When Si–Si bond scission by HF2⁻ in water for the silicon model cluster SiH(SiH3)2–SiH3 (4 additional explicit water molecules, 1 M etchant, associative mechanism) is calculated with ωB97M-V/SMD//B3LYP-D4 (remark: this method missed its lab check), the electronic energy of the reactant complex relative to the separated reactants is -23.8 kJ/mol, the electronic energy of the first transition state relative to the separated reactants (Si-F forms and 2 H transfers) is 20.5 kJ/mol, the electronic energy of the intermediate relative to the separated reactants (adduct) is 13.5 kJ/mol, the electronic energy of the second transition state relative to the separated reactants (Si-Si breaks and 2 H transfers) is 75.3 kJ/mol and the electronic energy of the product complex relative to the separated reactants is -99.8 kJ/mol.
When the etch step Cl2(g) → 2 Cl (near the surface, with no covalent bond to it), with none of the surface's bonds parted (the first reaction of Cl2 near the C-C dimer bond of (*C)2(*CH)CH) on diamond(100)-2×1 with two H per surface dimer, one on each atom (surface area of 1.01 nm² per cell) is calculated with HSE06-D3(BJ)//r2SCAN+rVV10 (remark: not checked against measurements), the adsorption energy before reaction (negative if bound) is -0.22 eV.
When an ordered monolayer of the carboxylic acid C7H6O2 (R-COOH → RCOO* + ½ H2, R = phenyl) on bare CoSi2(111), ending in a Si-Co-Si trilayer (Γ = 3.28 molecules nm⁻², 2/cell) is calculated with optB88-vdW on rev-vdW-DF2 geometries (remark: not checked against measurements), the reaction energy per molecule (from the uncoated surface and the gas, negative if favourable) is -1.50 eV.
We ran r2SCAN+rVV10//rev-vdW-DF2 on the reaction AlH3(N(CH3)3)* → AlH2(N(CH3)3)* + H* on Al/Cu-terminated θ-CuAl2(101) (remark: the same calculation in rev-vdW-DF2 missed its lab check; the path may not begin at the reactant's pose; it probably has a faster way to split) and found that its energy of the transition state relative to the gas-phase reactant is -1.26 eV.
When the [Cu(C7H4O3)(H2O)4]/[Cu(C7H5O3)(OH)]⁻ + 3 H2O couple in water (ligand, in any protonation state: salicylate) is calculated with LC-ωPBE-D3(BJ)/SMD//B3LYP-D4 with no outer waters and a literature proton hydration energy (remark: the same calculation in ωB97M-V/SMD missed its lab check; the method's mean absolute error on like measurements is 0.44 V), the standard reduction potential vs SHE is 0.42 V.
When H at an interstitial site in amorphous In-Sn oxide (In:Sn = 1:1 at. ratio) (q = -1, d(H–Sn) = 1.75 Å, d(H–In) = 2.07 Å, d_min(H···O) = 2.23 Å) is calculated with DFT-r2SCAN (remark: a learned potential made the glass; this method's wavenumbers just missed their lab check), the highest harmonic wavenumber of H is 1763 cm-1 and the Bader charge of H is -0.40 e.
We ran HSE06+D3(BJ)//r2SCAN+rVV10 on a single Pt adatom on monolayer WSe2 under 3% of biaxial tension (remark: the same calculation in r2SCAN+rVV10 missed its lab check on metal adatoms) and found that its adsorption energy from the free atom (negative if bound) is -2.930 eV.
When interstitial O at the coincidence interface of tetragonal MoSi2(110) with β-Si3N4(0001) (1 solute per 0.53 nm², 3:1 surface unit cell match, twist angle 29.9°, Si3N4 strain 3.1% and 2.8%) is calculated with DFT-r2SCAN (remark: this method missed its lab check; an idealized interface, with no sites tried inside the Si3N4; the fracture surfaces are metastable; holds only for this coverage, as the guest rebuilds the face; includes a transfer of charge that parted faces wouldn't have), the Rice-Wang change in the work of separation per solute atom (negative if embrittling) (solute on the Si3N4 fracture surface) is 1.74 eV and the change in the work of separation per area (solute on the Si3N4 fracture surface) is 0.53 J/m².